Computed values

At the DFT (PBEsol) level, Sr3N2 [C2/m] shows a ΔE_f of -0.6 eV atom⁻¹. Experimentally, Sr3N2 (phase not stated) has a formation enthalpy of -93.4 kcal/mol (298 K). At the DFT (PBEsol) level, cubic Cu3ZnO4 [P-43m] shows a ΔE_f of -0.7 eV atom⁻¹. At the r2SCAN+D3(BJ) level, triclinic ordered GeS1.5Se0.5 [P1] shows a maximum zone-centre vibrational frequency of the computational cell of 440.5 cm^-1. According to HSE06 hybrid DFT, rhombohedral ordered CdS0.2Te0.8 [R3m] (-0.8% uniaxial strain along [1-100]) (remark: without LO-TO splitting) has a highest Γ-point phonon frequency of 268 cm^-1. According to HSE06 hybrid DFT, tetragonal Mn2PtGe [P4/mmm] has a second-order elastic constant C13 of 103.0 GPa, a second-order elastic constant C33 of 170.5 GPa, a second-order elastic constant C44 of 65.62 GPa, a maximum local spin moment of 4.332 μ_B, an isotropic Poisson ratio (VRH) of 0.319 and a polycrystalline longitudinal elastic wave velocity v_l of 4.102 km s⁻¹. At the PET-MAD-S 1.6 (machine-learned potential) level, tetragonal dinickel boride [I4/mcm] (at 1.5 GPa) (remark: without LO-TO splitting) shows a highest Γ-point phonon frequency of 489 cm^-1. According to DFT (PBEsol), cubic PdCu4As [F-43m] has a ΔE_f of 0.1 eV atom⁻¹. According to DFT (PBEsol), Cu3PS4 [Pmn21] has a softest optical mode frequency at q = 0 (negative if unstable) of 66.12 cm^-1. According to rev-vdW-DF2, tetragonal Y2HfN3 [I4/mmm] has a calculated energy band gap of 0.0 eV. According to r2SCAN+D3(BJ), monoclinic BaIn2O4 [P2_1/m] has an electron band mass of 0.34 mₑ. According to LDA+U, Cu2SiO4 [I-42d] has a magnetic moment per atom of 0.3 Bohr magnetons per atom. At the PET-OMat-S (machine-learned potential) level, tetragonal FeCu2In4 [I4/mmm] (remark: not the ground state) shows a volume per atom of 19 Å^3/atom. At the PET-OMat-S (machine-learned potential) level, tetragonal aluminum phosphide [P4_2/mnm] shows a softest optical mode frequency at q = 0 (negative if unstable) of 51.08 cm^-1. At the rMGGAC level, sphalerite-type cadmium selenide (+3% uniaxial strain along [111], other dimensions held) shows a calculated smallest valence-to-conduction band gap at the same k-point of 1.702 eV. When unstrained CdSe (zincblende, F-43m) is measured, the band gap is 1.7 eV (300 K). At the DFT (PBEsol) level, tetragonal MgGa2SnN4 [I-42m] (remark: doubtful) shows a mean high-frequency relative permittivity of 6.354 and a polarization-averaged long-wavelength refractive index of 2.521. According to r2SCAN meta-GGA, tetragonal W3Li2 [I4/mmm] has a DOS within ~0.4 eV of E_F of 0.797 states/eV per atom and a maximum zone-centre vibrational frequency of the computational cell of 435.7 cm^-1. According to DFT (PBEsol), Ru2Si [Fm-3m] has a DOS within ~0.2 eV of E_F of 1.103 states/eV per atom and an average Fermi velocity of 4.991 10⁵ m/s. According to DFT (PBEsol), RbCo2P2 [I4/mmm] has a crystal density of 4.904 g cm⁻³, a mean nearest-neighbour (NN) spacing of 2.417 angstrom, a lattice parameter a of 3.627 angstrom, a lattice constant c of 13.65 angstrom and an average distance from the Rb site to its 20 nearest neighbors of 3.627 angstrom. At the DFT (PBEsol) level, Ca2ScBiO6 [R-3] shows a static dielectric constant ε_0 of 26. At the optPBE-vdW level, hexagonal W2P3 [P-6m2] shows a B_0 of 173 GPa. According to DFT (PBEsol), hexagonal Hf4GaPC2 [P-6m2] has a volume per atom of 15 Å^3/atom. According to PET-OMat-S (machine-learned potential), tetragonal NbV2Al [I4/mmm] has a ΔE_f of -0.1 eV atom⁻¹. According to MACE-MPA-0 (machine-learned potential), Ti3TaO [Pm-3m] has a B_0 of 141 GPa. At the HSE03 level, ZrTa2Nb3 [P4/mmm] shows a volume per atom of 19 Å^3/atom.